Simulation summary

compound & space group & case & method & remark & result \\
\hline
orthorhombic WS2 (tungsten(IV) sulfide) & Pmn21 & - & MS-PBEl & - & density of electronic states g(E) within roughly 0.4 eV on either side of the Fermi level 0.281 states/eV per atom \\
PtSTe & C2/m & neutral Pt vacancy, 36-atom cell, from the pure elements & r2SCAN+D3(BJ)-ATM & doubtful: it includes the strain energy of another functional's geometry & formation energy E_f 2.61 eV \\
monoclinic Pb2HgSnTe2Se2 & P2/m & - & r²SCAN & - & density 7.886 g/cm³; ⟨dNN⟩ 3.014 Å; a 7.746 Å; cell parameter along the b axis 4.317 Å; c 7.793 Å; β (conventional cell) 112.1 deg \\
rhombohedral Pt3Ag3Te8 & R-3m & neutral Te antisite on the Ag site (6-fold site), 28-site supercell & r2SCAN+D3(BJ)-ATM & - & density of electronic states g(E) within roughly 0.4 eV on either side of the Fermi level 0.435 states/eV per atom \\
La5AgZn4 & - & (110) film, about 8 Å thick, with Li for the outermost Ag & r²SCAN & - & workfunction 3.12 eV \\
Ta2Mn3Si & P63/mmc & - & PET-OMat-S (machine-learned potential) & - & elastic stiffness constant C44 85.82 GPa; polycrystalline Poisson's ratio ν (Hill average) 0.313; polycrystalline longitudinal elastic wave velocity vl 5.210 km/s; transverse elastic wave velocity in the polycrystal 2.720 km/s; Debye temperature ΘD from the average sound velocity 383.4 K \\
monoclinic FeTa2S6 & C2/m & - & rVV10 & - & density of electronic states g(E) within roughly 0.2 eV on either side of the Fermi level 0.326 states/eV per atom; spin polarization P close to the Fermi level -54.17 %; largest atomic spin magnetic moment 2.126 Bohr magnetons \\
trigonal GaAl3B2As6 & P3m1 & C substituting for As (site 6 of 6), substitution level 1/18 & AM05 & - & calculated max. energy gap near EF 0.567 eV; calculated E_gap (HOMO-LUMO) 0.000 eV \\